First-principles data

[r2SCAN+rVV10] Rb2Hg2SnTe4 (C2/m), self-trapped hole (remark: no self-trapped carrier was found): self-trapping energy EST = 0.00 eV
[r²SCAN] Ba2BiIrO6 (P-1), (1 0 0) surface plane, terminated by a half layer of Bi over O: γ_surf = 0.57 J/m²
[r2SCAN with HSE06 band edges] AgPS (Pnma), substitutional oxygen impurity at the sulfur site, Δμ at the growth limit of lowest defect ΔHf: formation energy at the VBM for charge state 0 = 0.76 eV
[HSE06] cubic indium monophosphide (F-43m), magnesium–carbon defect pair (Mg_In–C_P) (remark: the host may rearrange around C_P–Mg_In(+2)): (+2/−1) defect level above the top of the valence band = 0.06 eV, (+2/−1) defect level below the bottom of the conduction band = 1.29 eV
[r2SCAN with HSE06 band edges] scandium tellurate (Sc2TeO6) (P4_2/mnm), substitutional neodymium impurity at the scandium site, Δμ at the growth limit of lowest defect ΔHf: formation energy with the Fermi level at midgap = 1.50 eV
[r2SCAN with HSE06 band edges] Tb3CuSiSe7 (P6_3), substitutional samarium impurity at the terbium site, Δμ at the growth limit of lowest defect ΔHf: formation energy with the Fermi level at midgap = 0.02 eV
[r²SCAN] Co7NiSi16 (Fm-3m), neutral Si vacancy, site 32f at 0.12 0.12 0.12, Si-rich: formation energy before relaxation = 2.61 eV, net magnetic moment change Δμ = 0.0 μ_B
[r²SCAN] wittichenite (BiCu3S3), (0 0 1) surface plane, terminated by Cu over S: γ_surf = 0.39 J/m²